DFT results

Within r2SCAN+rVV10 shifted to the HSE06 gap, BaCuScTe3 (space group P21/m) is found to have an index of refraction at 589 nm for light polarized 36° from the c-axis of 3.17, a refractive index at 589 nm for light polarized along b of 3.83 and a refractive index n at 52° from [100] (λ = 589 nm) of 4.16.
Within r2SCAN+rVV10 shifted to the HSE06 gap, C18H32CdN6O8 (space group C2) is found to have an index of refraction at 589 nm for light polarized 32° from the c-axis of 1.57, a refractive index n at 50° from [100] (λ = 589 nm) of 1.58 and a refractive index at 589 nm for light polarized along b of 1.62.
K2Np(BO3)2 (space group R-3m) was studied in r2SCAN shifted to the HSE06 gap, where its index of refraction at 589 nm for light polarized perpendicular to the c-axis equals 1.75 and its refractive index at 589 nm for light polarized along c equals 1.66.
the lanthanum gold oxide LaAu2O4 (space group I4_1/a) was studied in r2SCAN shifted to the HSE06 gap, where its index of refraction at 589 nm for light polarized perpendicular to the c-axis equals 2.49 and its refractive index at 589 nm for light polarized along c equals 2.93.
Within r2SCAN+rVV10 shifted to the HSE06 gap, HfZrN2I2 (space group Pmm2) is found to have a refractive index for 589 nm light polarised parallel to the a-axis of 2.77, a refractive index at 589 nm for light polarized along b of 2.50 and a refractive index at 589 nm for light polarized along c of 2.41.
Li2ZrTiRh2Sn2 (space group P-4m2) was studied in r2SCAN shifted to the HSE06 gap, where its index of refraction at 589 nm for light polarized perpendicular to the c-axis equals 6.76 and its refractive index at 589 nm for light polarized along c equals 6.58.
Within r2SCAN shifted to the HSE06 gap, Pb3ZrTi2O9 (space group Pmm2) is found to have a refractive index for 589 nm light polarised parallel to the a-axis of 2.40, a refractive index at 589 nm for light polarized along b of 2.42 and a refractive index at 589 nm for light polarized along c of 2.41.
Within r2SCAN+U shifted to the HSE06 gap, Fe4OF6 (space group P4_2/nmc) is found to have an index of refraction at 589 nm for light polarized perpendicular to the c-axis of 1.70 and a refractive index at 589 nm for light polarized along c of 1.67.
MgTiSiO5 (space group P1) was studied in r2SCAN shifted to the HSE06 gap, where its n(589 nm) at 8° from the b axis equals 1.90, its refractive index at 589 nm nearly normal to the bc plane equals 1.96 and its index of refraction at 589 nm for light polarized 8° from the c-axis equals 2.07.
Within r2SCAN+rVV10 shifted to the HSE06 gap, the lithium bismuth chloride LiBi2Cl7 (space group P-1) is found to have a refractive index n at 26° from [100] (λ = 589 nm) of 2.07, an index of refraction at 589 nm for light polarized 37° from the c-axis of 2.10 and a n(589 nm) at 12° from the b axis of 2.13.
the indium aluminum nitride InAlN2 (space group I-42d) was studied in r2SCAN shifted to the HSE06 gap, where its index of refraction at 589 nm for light polarized perpendicular to the c-axis equals 2.41 and its refractive index at 589 nm for light polarized along c equals 2.37.
Within r2SCAN+rVV10 shifted to the HSE06 gap, C13H12O2 (space group P-1) is found to have a n(589 nm) at 33° from the b axis of 1.56, a refractive index n at 55° from [100] (λ = 589 nm) of 1.93 and an index of refraction at 589 nm for light polarized 30° from the c-axis of 2.68.
La9InGe3S21 (space group R3) was studied in r2SCAN shifted to the HSE06 gap, where its index of refraction at 589 nm for light polarized perpendicular to the c-axis equals 2.67 and its refractive index at 589 nm for light polarized along c equals 2.68.
Within r2SCAN+U shifted to the HSE06 gap, the actinium cobalt protactinium oxide AcCoPaO5 (space group C2/c) is found to have an index of refraction at 589 nm for light polarized 18° from the c-axis of 1.95, a refractive index at 589 nm for light polarized along b of 2.03 and a refractive index n at 39° from [100] (λ = 589 nm) of 2.04.
AlVMoO7 (space group Pnma) was studied in r2SCAN shifted to the HSE06 gap, where its refractive index for 589 nm light polarised parallel to the a-axis equals 1.97, its refractive index at 589 nm for light polarized along b equals 2.04 and its refractive index at 589 nm for light polarized along c equals 1.99.
Sr3V2O6 (space group P-1) was studied in r2SCAN+U shifted to the HSE06 gap, where its n(589 nm) at 37° from the b axis equals 2.00, its refractive index n at 37° from [100] (λ = 589 nm) equals 2.01 and its refractive index n at 54° from [100] (λ = 589 nm) equals 2.36.
NaTl2InI4 (space group P2/m) was studied in r2SCAN+rVV10 shifted to the HSE06 gap, where its refractive index at 589 nm for light polarized along b equals 2.64, its index of refraction at 589 nm for light polarized 32° from the c-axis equals 2.65 and its refractive index n at 51° from [100] (λ = 589 nm) equals 2.67.
Within r2SCAN shifted to the HSE06 gap, CuScOS (space group P222_1) is found to have a refractive index for 589 nm light polarised parallel to the a-axis of 2.43, a refractive index at 589 nm for light polarized along b of 2.48 and a refractive index at 589 nm for light polarized along c of 2.42.
Within r2SCAN shifted to the HSE06 gap+SOC, the calcium lead telluride CaPb4Te5 (space group I4/mmm) is found to have an index of refraction at 589 nm for light polarized perpendicular to the c-axis of 4.51 and a refractive index at 589 nm for light polarized along c of 5.06.
CeOF2 (space group P4/mmm) was studied in r2SCAN shifted to the HSE06 gap, where its index of refraction at 589 nm for light polarized perpendicular to the c-axis equals 1.50 and its refractive index at 589 nm for light polarized along c equals 2.01.
Within r2SCAN+rVV10 shifted to the HSE06 gap, Ba2Ag2SbP (space group P-6m2) is found to have an index of refraction at 589 nm for light polarized perpendicular to the c-axis of 5.11 and a refractive index at 589 nm for light polarized along c of 3.75.
Within r2SCAN shifted to the HSE06 gap, the lead zirconium oxide PbZrO4 (space group I4_1md) is found to have an index of refraction at 589 nm for light polarized perpendicular to the c-axis of 2.27 and a refractive index at 589 nm for light polarized along c of 2.39.
Within r2SCAN+rVV10 shifted to the HSE06 gap, C13H13N3OS (space group P2_1) is found to have a refractive index n at 17° from [100] (λ = 589 nm) of 2.04, an index of refraction at 589 nm for light polarized 19° from the c-axis of 2.25 and a refractive index at 589 nm for light polarized along b of 2.25.
the potassium yttrium plutonium oxide K4YPu3O12 (space group I4/mmm) was studied in r2SCAN shifted to the HSE06 gap, where its index of refraction at 589 nm for light polarized perpendicular to the c-axis equals 2.36 and its refractive index at 589 nm for light polarized along c equals 2.32.